Relaxed structures from a DFT study of interstitial H at the As core of the 30° Shockley partial in AlAs (F-43m)

They can include metastable forms and reference structures, such as a clean host or a free molecule. Learned potentials proposed many of the starting structures, and made any amorphous part.

The defect in the dipole's cell (Al288As288H, charge -1), relaxed in r2SCAN:
577
Lattice="21.4726 -19.6914 0.9582 20.3661 19.6914 -0.876 0 0 16.0645" pbc="T T T"
As 12.514 9.42 -0.378
Al 14.851 10.231 -0.255
Al 28.774 10.26 -0.317
As 17.217 6.141 -0.208
As 24.19 6.136 -0.177
Al 19.541 6.953 -0.175
Al 26.501 6.956 -0.233
As 19.517 9.412 -0.187
As 26.471 9.414 -0.236
Al 21.839 10.23 -0.183
As 14.876 12.694 -0.228
Al 17.21 13.51 -0.152
Al 24.162 13.513 -0.179
Al 24.258 3.679 -0.122
As 21.844 12.69 -0.146
As 17.273 15.969 -0.061
As 24.199 15.973 -0.099
Al 15.132 0.409 0.018
Al 22.069 0.401 0.025
Al 19.607 16.805 -0.036
As 12.847 -0.43 0.075
Al 26.907 -2.862 0.221
Al 12.961 -2.884 0.257
As 29.342 -6.954 0.381
Al 10.711 -6.182 0.433
As 10.679 -3.74 0.399
As 31.69 -3.599 0.369
Al 31.67 -6.084 0.472
As 8.399 -6.988 0.59
Al 6.146 -2.88 0.709
Al 34.045 -2.82 0.827
H 9.284 -0.556 0.762
As 6.286 -0.411 0.854
Al 4.006 0.425 0.942
As 41.259 -0.424 1.083
Al 38.967 0.411 1.139
As 34.207 -0.376 1.228
As 4.25 2.881 1.208
Al 6.612 3.672 1.273
As 6.66 6.14 1.376
Al 34.543 3.749 1.476
As 34.586 6.198 1.51
Al 9.005 6.929 1.549
As 32.235 3.023 1.633
Al 11.347 10.265 1.607
As 11.428 2.824 1.675
As 13.705 6.14 1.708
Al 29.955 7.019 1.654
As 29.937 9.466 1.672
Al 13.754 3.678 1.782
Al 27.724 3.687 1.825
As 20.707 6.133 1.84
As 27.664 6.149 1.768
Al 23.025 6.949 1.83
Al 16.037 6.954 1.787
As 16.023 9.415 1.765
As 22.993 9.406 1.822
Al 18.352 10.231 1.819
Al 25.308 10.222 1.782
As 25.296 12.675 1.818
As 30.078 -0.43 1.915
As 18.455 2.861 1.887
As 25.421 2.861 1.89
Al 20.773 3.675 1.899
As 18.369 12.692 1.856
Al 20.694 13.514 1.873
Al 23.075 16.811 1.935
As 23.257 -0.422 2.033
Al 18.583 0.406 2.034
Al 25.562 0.404 2
As 20.75 15.974 1.961
As 16.271 -0.411 2.066
Al 11.764 0.413 2.098
As 18.756 -16.817 2.21
Al 21.073 -15.988 2.175
As 21.144 -13.526 2.249
Al 21.139 -6.149 2.246
As 21.081 -3.692 2.174
Al 16.416 -2.866 2.191
Al 23.397 -2.876 2.179
Al 16.528 -12.688 2.306
Al 23.468 -12.707 2.26
As 16.532 -10.233 2.327
As 23.492 -10.246 2.283
Al 18.846 -9.42 2.283
Al 25.821 -9.435 2.326
As 18.824 -6.963 2.261
As 25.813 -6.973 2.294
Al 14.169 -6.148 2.333
As 14.113 -3.691 2.275
As 28.098 -3.691 2.268
Al 30.42 -2.832 2.304
As 9.56 -0.595 2.256
Al 32.209 0.67 2.301
Al 11.885 -9.415 2.443
Al 28.141 -6.15 2.365
As 30.497 -10.28 2.467
As 11.857 -6.958 2.453
As 32.839 -6.946 2.512
Al 9.555 -3.031 2.47
Al 7.237 -6.203 2.619
Al 35.183 -6.158 2.728
As 7.24 -3.76 2.693
As 35.238 -3.697 2.816
Al 37.593 -2.887 2.913
Al 7.428 0.435 2.909
As 2.877 -0.415 2.96
Al 0.574 0.416 3.027
As 37.81 -0.432 3.123
Al 35.511 0.372 3.219
As 7.792 2.853 3.306
As 35.663 2.853 3.443
Al 33.429 7.008 3.53
Al 10.175 3.591 3.617
As 10.178 6.078 3.595
As 12.512 9.417 3.64
Al 31.142 3.829 3.673
As 31.101 6.263 3.659
Al 12.508 6.939 3.693
Al 28.779 10.25 3.7
As 14.945 2.856 3.828
As 28.888 2.861 3.821
As 17.212 6.134 3.81
As 24.192 6.136 3.836
Al 19.538 6.949 3.842
Al 26.503 6.961 3.78
As 19.516 9.409 3.829
As 26.471 9.417 3.78
Al 14.847 10.234 3.762
Al 21.837 10.228 3.835
As 14.869 12.7 3.79
Al 24.163 13.51 3.844
As 21.948 2.857 3.915
Al 17.273 3.676 3.878
Al 24.255 3.678 3.891
As 21.845 12.688 3.872
Al 17.204 13.512 3.867
As 24.207 15.972 3.925
As 19.785 -0.418 4.035
As 26.69 -0.422 4.041
Al 22.086 0.401 4.024
Al 28.993 0.383 3.96
As 17.262 15.973 3.963
Al 19.596 16.806 3.981
Al 15.104 0.406 4.076
As 22.227 -16.812 4.173
Al 17.599 -15.996 4.232
Al 24.561 -15.989 4.182
As 17.599 -3.693 4.193
As 24.577 -3.699 4.208
Al 19.906 -2.873 4.168
Al 26.898 -2.869 4.243
As 12.789 -0.426 4.199
As 17.669 -13.53 4.298
As 24.63 -13.526 4.268
Al 19.984 -12.707 4.263
Al 26.966 -12.715 4.333
As 20.003 -10.246 4.287
As 26.997 -10.247 4.348
Al 15.372 -9.422 4.341
Al 22.324 -9.428 4.287
As 15.348 -6.969 4.323
As 22.309 -6.969 4.262
Al 24.633 -6.157 4.288
Al 17.657 -6.149 4.266
Al 12.962 -2.884 4.295
As 13.062 -10.238 4.42
As 29.345 -6.95 4.397
As 31.703 -3.59 4.38
Al 29.332 -9.428 4.451
Al 10.702 -6.167 4.493
Al 31.674 -6.079 4.486
As 10.666 -3.7 4.532
As 8.396 -6.993 4.613
Al 6.161 -2.901 4.748
Al 34.08 -2.851 4.829
As 6.354 -0.435 4.928
Al 32.275 0.67 4.889
Al 4.048 0.417 4.984
As 41.226 -0.42 5.093
Al 38.925 0.412 5.165
As 4.253 2.877 5.231
As 34.41 -0.443 5.26
Al 6.602 3.687 5.308
As 6.658 6.15 5.395
Al 34.565 3.755 5.471
As 34.593 6.202 5.517
Al 9.003 6.934 5.569
Al 11.345 10.267 5.623
As 11.391 2.783 5.708
As 32.277 3.001 5.652
As 13.693 6.117 5.727
Al 29.949 7.018 5.686
As 29.937 9.46 5.696
Al 13.736 3.648 5.806
Al 27.714 3.687 5.814
As 27.659 6.147 5.781
Al 16.028 6.942 5.804
Al 23.028 6.948 5.845
As 16.018 9.406 5.779
As 22.994 9.405 5.839
Al 18.348 10.224 5.834
Al 25.309 10.218 5.801
As 25.296 12.672 5.84
As 18.467 2.862 5.9
As 25.413 2.859 5.902
Al 20.782 3.678 5.914
As 20.711 6.134 5.855
As 18.365 12.685 5.87
Al 20.689 13.509 5.888
As 16.346 -0.424 6.048
As 30.272 -0.364 5.96
Al 18.635 0.408 6.031
Al 25.53 0.402 6.028
As 20.741 15.97 5.972
Al 23.062 16.809 5.952
As 23.234 -0.426 6.053
As 18.745 -16.816 6.226
Al 21.066 -15.988 6.19
As 21.078 -3.694 6.189
Al 16.445 -2.88 6.2
Al 23.393 -2.879 6.195
As 21.14 -13.526 6.264
Al 16.532 -12.687 6.318
Al 23.465 -12.704 6.275
As 16.533 -10.233 6.341
As 23.493 -10.242 6.299
Al 18.846 -9.42 6.297
Al 25.823 -9.429 6.347
As 18.823 -6.964 6.276
As 25.821 -6.965 6.312
Al 14.191 -6.175 6.34
Al 21.138 -6.15 6.262
As 14.151 -3.72 6.275
As 28.122 -3.669 6.281
Al 30.449 -2.794 6.317
Al 11.651 0.376 6.265
Al 11.899 -9.466 6.444
As 11.894 -7.027 6.441
Al 28.15 -6.134 6.38
As 30.496 -10.278 6.484
As 32.835 -6.945 6.529
Al 7.24 -6.212 6.648
Al 9.54 -3.01 6.642
As 7.232 -3.768 6.742
Al 35.178 -6.157 6.753
As 35.223 -3.696 6.856
Al 37.575 -2.878 6.937
As 2.848 -0.416 6.958
Al 0.557 0.42 7.021
Al 7.363 0.427 7.035
As 37.757 -0.418 7.167
As 9.547 -0.61 7.283
Al 35.459 0.437 7.299
As 7.776 2.856 7.329
As 35.659 2.896 7.47
Al 33.431 6.988 7.547
Al 10.166 3.598 7.647
As 10.173 6.083 7.612
Al 31.119 3.759 7.665
As 31.111 6.208 7.666
Al 12.505 6.939 7.71
As 12.511 9.417 7.655
Al 28.773 10.24 7.72
As 14.969 2.856 7.839
As 28.851 2.883 7.829
As 17.219 6.141 7.824
Al 26.501 6.949 7.8
As 19.515 9.411 7.845
As 26.468 9.404 7.798
Al 14.848 10.228 7.777
As 14.873 12.692 7.803
Al 29.024 0.433 7.912
As 21.952 2.857 7.934
Al 17.288 3.685 7.889
Al 24.26 3.677 7.909
As 24.189 6.134 7.854
Al 19.543 6.953 7.857
Al 21.836 10.227 7.851
As 21.837 12.685 7.889
Al 17.205 13.508 7.879
Al 24.153 13.506 7.862
As 24.176 15.963 7.945
As 26.723 -0.413 8.029
As 17.264 15.967 7.969
Al 19.594 16.804 7.994
As 12.999 -0.468 8.139
As 19.784 -0.418 8.063
Al 15.242 0.411 8.056
Al 22.084 0.401 8.051
As 22.221 -16.81 8.188
Al 24.555 -15.985 8.203
As 17.607 -3.697 8.215
As 24.582 -3.692 8.222
Al 19.911 -2.873 8.187
Al 17.603 -15.986 8.253
As 17.668 -13.522 8.316
As 24.627 -13.524 8.282
Al 19.984 -12.703 8.28
As 20.003 -10.241 8.304
Al 22.324 -9.425 8.303
As 15.352 -6.979 8.345
As 22.31 -6.965 8.278
Al 17.659 -6.153 8.285
Al 24.635 -6.152 8.304
Al 13.018 -2.932 8.3
Al 26.906 -2.863 8.252
Al 26.965 -12.722 8.36
As 13.061 -10.257 8.443
As 26.996 -10.252 8.368
Al 15.37 -9.433 8.36
As 29.34 -6.952 8.414
As 31.69 -3.597 8.401
Al 29.329 -9.429 8.469
Al 10.75 -6.312 8.487
Al 31.669 -6.082 8.505
As 10.782 -3.904 8.5
As 8.405 -7.011 8.632
Al 6.114 -2.886 8.772
Al 34.045 -2.818 8.858
As 6.173 -0.423 8.976
Al 3.924 0.436 9.02
As 41.238 -0.423 9.096
Al 38.951 0.414 9.16
As 34.209 -0.374 9.257
As 4.234 2.885 9.255
Al 6.605 3.661 9.345
As 6.656 6.131 9.421
Al 34.543 3.749 9.509
As 34.585 6.197 9.546
Al 9 6.931 9.591
Al 11.344 10.265 9.64
As 11.444 2.81 9.701
As 32.235 3.021 9.666
As 13.708 6.136 9.739
Al 29.954 7.006 9.688
As 29.941 9.449 9.707
Al 13.765 3.673 9.815
As 27.663 6.142 9.801
Al 16.039 6.953 9.82
As 16.021 9.414 9.797
Al 25.312 10.225 9.815
As 9.613 -0.63 9.852
As 30.078 -0.429 9.949
As 18.469 2.865 9.917
As 25.42 2.858 9.924
Al 20.783 3.68 9.93
Al 27.723 3.682 9.859
As 20.713 6.137 9.872
Al 23.029 6.952 9.862
As 22.997 9.409 9.854
Al 18.35 10.229 9.852
As 18.361 12.688 9.889
As 25.306 12.679 9.85
Al 20.684 13.509 9.907
Al 25.561 0.402 10.035
As 20.725 15.968 9.993
Al 23.042 16.806 9.972
As 16.355 -0.42 10.094
As 23.256 -0.421 10.069
Al 11.81 0.388 10.082
Al 18.639 0.411 10.066
As 18.749 -16.815 10.242
Al 21.065 -15.983 10.207
As 21.081 -3.691 10.209
Al 16.455 -2.877 10.223
Al 23.398 -2.876 10.212
As 21.138 -13.522 10.28
Al 16.526 -12.69 10.339
Al 23.463 -12.704 10.292
As 23.489 -10.243 10.315
Al 18.844 -9.421 10.316
As 18.824 -6.963 10.297
As 25.811 -6.972 10.329
Al 21.139 -6.148 10.28
As 14.168 -3.725 10.309
As 28.096 -3.69 10.302
Al 30.419 -2.831 10.337
Al 32.21 0.669 10.334
As 16.531 -10.235 10.363
Al 25.819 -9.434 10.364
Al 14.195 -6.179 10.364
Al 28.139 -6.149 10.398
As 30.494 -10.28 10.5
Al 11.907 -9.483 10.478
As 11.908 -7.051 10.489
As 32.837 -6.946 10.544
Al 9.593 -3.034 10.455
Al 7.25 -6.191 10.656
As 7.263 -3.744 10.729
Al 35.181 -6.159 10.76
As 35.235 -3.698 10.848
Al 37.589 -2.886 10.945
Al 7.535 0.347 10.934
As 2.774 -0.421 10.994
Al 0.505 0.424 11.057
As 37.809 -0.431 11.153
Al 35.509 0.372 11.252
As 7.831 2.795 11.333
As 35.66 2.855 11.479
As 10.183 6.073 11.621
Al 33.432 7 11.575
Al 10.198 3.583 11.654
Al 31.142 3.826 11.707
As 31.102 6.259 11.695
Al 12.51 6.941 11.723
As 12.513 9.418 11.67
Al 28.78 10.247 11.73
As 17.22 6.14 11.841
Al 26.503 6.96 11.813
As 26.472 9.415 11.812
Al 14.847 10.235 11.794
As 14.867 12.701 11.822
As 14.965 2.862 11.855
As 21.949 2.859 11.949
As 28.887 2.86 11.856
Al 17.286 3.682 11.906
Al 24.256 3.679 11.924
As 24.192 6.137 11.869
Al 19.543 6.953 11.874
As 19.518 9.411 11.861
Al 21.839 10.229 11.866
As 21.843 12.687 11.902
Al 17.201 13.512 11.9
Al 24.16 13.512 11.871
As 24.197 15.969 11.946
Al 28.992 0.382 11.995
As 17.254 15.972 11.996
Al 19.586 16.806 12.017
As 12.887 -0.438 12.139
As 19.792 -0.416 12.088
As 26.689 -0.422 12.076
Al 15.163 0.409 12.067
Al 22.091 0.403 12.067
As 22.21 -16.807 12.208
Al 24.546 -15.98 12.223
As 17.607 -3.692 12.242
As 24.575 -3.697 12.244
Al 19.912 -2.871 12.208
Al 17.595 -15.994 12.266
As 17.666 -13.528 12.334
As 24.623 -13.519 12.301
Al 19.981 -12.705 12.298
As 20 -10.243 12.323
Al 22.321 -9.427 12.321
As 22.306 -6.967 12.297
Al 24.631 -6.155 12.323
Al 17.661 -6.148 12.306
Al 12.984 -2.897 12.295
Al 26.897 -2.869 12.277
Al 26.965 -12.722 12.376
As 26.997 -10.252 12.384
Al 15.373 -9.424 12.383
As 15.354 -6.971 12.372
As 29.344 -6.95 12.43
As 31.703 -3.59 12.413
As 13.068 -10.25 12.478
Al 29.331 -9.429 12.486
Al 10.732 -6.222 12.484
Al 31.673 -6.079 12.519
As 10.723 -3.788 12.471
As 8.408 -6.998 12.64
Al 6.141 -2.872 12.768
Al 34.081 -2.851 12.863
As 6.227 -0.411 12.894
Al 32.278 0.668 12.923
Al 3.963 0.429 12.983
As 41.205 -0.421 13.141
Al 38.911 0.412 13.205
As 34.415 -0.444 13.295
As 4.248 2.879 13.256
Al 6.626 3.638 13.334
As 6.665 6.116 13.423
Al 34.565 3.755 13.51
As 34.593 6.203 13.564
Al 9.005 6.924 13.597
As 11.44 2.81 13.72
As 32.277 3 13.687
Al 29.95 7.024 13.719
As 29.937 9.466 13.729
Al 11.345 10.265 13.655
As 9.459 -0.562 13.812
Al 13.755 3.671 13.831
Al 27.714 3.69 13.848
As 13.708 6.136 13.754
As 27.66 6.15 13.814
Al 16.037 6.954 13.834
As 16.024 9.415 13.811
Al 25.312 10.227 13.83
As 18.464 2.864 13.935
As 25.413 2.861 13.937
Al 20.78 3.678 13.948
As 20.712 6.136 13.889
Al 23.029 6.951 13.878
As 22.997 9.409 13.87
Al 18.352 10.229 13.866
As 18.368 12.689 13.901
As 25.305 12.681 13.864
Al 20.692 13.512 13.919
As 30.274 -0.364 13.992
As 20.744 15.971 14.003
Al 23.066 16.809 13.976
As 16.316 -0.414 14.098
As 23.233 -0.424 14.096
Al 11.638 0.363 14.099
Al 18.614 0.41 14.077
Al 25.528 0.403 14.065
Al 21.058 -15.985 14.226
As 21.076 -3.692 14.231
Al 16.43 -2.87 14.237
Al 23.392 -2.877 14.232
As 18.739 -16.816 14.26
As 21.137 -13.523 14.298
Al 23.462 -12.702 14.31
As 23.492 -10.24 14.332
Al 18.845 -9.418 14.336
As 18.821 -6.961 14.318
As 25.821 -6.963 14.344
Al 21.137 -6.148 14.299
As 14.133 -3.699 14.317
As 28.122 -3.669 14.314
Al 16.532 -12.685 14.356
As 16.533 -10.23 14.384
Al 25.823 -9.428 14.378
Al 14.181 -6.154 14.378
Al 28.151 -6.134 14.413
Al 9.541 -2.882 14.446
Al 30.45 -2.795 14.35
As 30.496 -10.285 14.514
Al 11.895 -9.443 14.492
As 11.883 -6.999 14.492
As 32.835 -6.946 14.561
Al 7.246 -6.182 14.664
As 7.258 -3.74 14.737
Al 35.178 -6.158 14.786
As 35.224 -3.696 14.891
Al 7.516 0.373 14.9
Al 37.576 -2.879 14.974
As 2.84 -0.417 14.994
Al 0.554 0.42 15.063
As 37.76 -0.42 15.213
Al 35.461 0.434 15.339
As 7.812 2.815 15.357
As 35.661 2.892 15.506
Al 10.182 3.592 15.65
As 10.182 6.079 15.639
Al 33.427 7.006 15.588
Al 31.12 3.764 15.698
As 31.111 6.215 15.7
Al 12.51 6.943 15.737
Al 29.026 0.436 15.944
As 14.957 2.862 15.872
As 28.853 2.886 15.861
Al 17.278 3.682 15.923
As 21.948 2.858 15.968
As 19.762 -0.416 16.107
As 26.726 -0.412 16.062
As 22.222 -16.81 16.217
Al 24.558 -15.985 16.225
Al 19.898 -2.871 16.225
Al 17.604 -15.987 16.289
As 24.629 -13.523 16.313
Al 19.985 -12.704 16.315
As 20.006 -10.242 16.338
Al 22.325 -9.425 16.337
As 22.312 -6.966 16.312
Al 24.636 -6.151 16.336
Al 17.649 -6.144 16.323
As 17.588 -3.687 16.257
As 24.585 -3.692 16.256
As 17.671 -13.524 16.351
Al 26.97 -12.726 16.377
As 26.998 -10.255 16.394
Al 15.364 -9.417 16.398
As 15.338 -6.961 16.386
As 13.052 -10.231 16.491
Al 29.331 -9.433 16.498
